Simulation summary

the gas-phase dissociative electron attachment e⁻ + SnMe → Sn + CH3⁻; ωB97M-V//ωB97X-D3(BJ) (remark: not checked against measurements; an atom's spin-orbit lowering may be too small); 0 K thermochemical threshold energy: 2.21 eV
the gas-phase dissociative ionization e⁻ + tBuF → CH3CFCH3 + CH3⁺ + 2 e⁻, parent molecule: tert-butyl fluoride; r²SCAN-D4//ωB97X-D3(BJ); 0 K thermochemical threshold energy: 13.56 eV
gas-phase electron-impact dissociative ionization ReO$_3$Cl + e⁻ → O⁺ + ReO$_2$Cl + 2e⁻; ωB97M-V//ωB97X-D3(BJ) (remark: not checked against measurements); 0 K thermochemical threshold energy: 19.46 eV
gas-phase dissociative ionization e⁻ + Sn(OtBu) → Sn⁺ + OtBu + 2 e⁻; r²SCAN-D4//ωB97X-D3(BJ) (remark: not checked against measurements); 0 K thermochemical threshold energy: 10.42 eV
the gas-phase dissociative electron attachment e⁻ + YOCl → YO + Cl⁻; r²SCAN-D4//ωB97X-D3(BJ) (remark: not checked against measurements); 0 K thermochemical threshold energy: 1.18 eV
the gas-phase dissociative ionization e⁻ + Pt(CO)3(NH3) → Pt(CO)3 + NH3⁺ + 2 e⁻; B2GP-PLYP-D3(BJ)//ωB97X-D3(BJ) (remark: not checked against measurements); 0 K thermochemical threshold energy: 10.33 eV
gas-phase dissociative ionization e⁻ + ZrCl4(NHMe2) → ZrCl3(NHMe2) + Cl⁺ + 2 e⁻; ωB97M-V//ωB97X-D3(BJ) (remark: not checked against measurements); 0 K thermochemical threshold energy: 17.67 eV
gas-phase electron-impact dissociative ionization AlH(NiPr$_2$) + e⁻ → H⁺ + Al(NiPr$_2$) + 2e⁻; PBE0-D3(BJ)//ωB97X-D3(BJ) (remark: not checked against measurements); 0 K thermochemical threshold energy: 15.40 eV